Calculated properties

Formula & Symmetry & Theory & Shear modulus [GPa] & Young's modulus [GPa] & Poisson ratio & Density [g/cm³] & Hydrostatic bulk modulus [GPa] & Universal anisotropy index \\
\hline
Rh3PdGe2 & Pmc21 & r2SCAN & 59.2 & 162 & 0.36 & 10.9 & 188 & 0.83 \\
cubic cesium titanium iodide & Fm$\bar{3}$m & r2SCAN+rVV10 & 7.5 & 19.2 & 0.27 & 4.79 & 14.2 & 0.87 \\
Zn$_{3}$Au$_{2}$Pd & P4/mmm, no. 123 & r2SCAN & 26.4 & 74.6 & 0.41 & 12.8 & 141 & 6.5 \\
GaZnCuRh & Pmmm, no. 47 & r2SCAN & 40.8 & 113 & 0.39 & 9.53 & 167 & 9.5 \\
Al$_{4}$Pd$_{8}$La & I4/mmm, no. 139 & r2SCAN & 49.8 & 134 & 0.34 & 8.74 & 143 & 0.39 \\
shandite SnInCo$_{3}$S$_{2}$ & - & r2SCAN & 67.8 & 170 & 0.25 & 7.30 & 114 & 0.14 \\
CoBa$_{2}$SbO$_{6}$ & I4/mmm, no. 139 & r2SCAN+U & 86.8 & 213 & 0.23 & 6.85 & 126 & 0.37 \\
ZnPdSr$_{2}$ & R3m, no. 160 & r2SCAN+rVV10 & 10.4 & 27.7 & 0.33 & 4.40 & 24.9 & 1.4 \\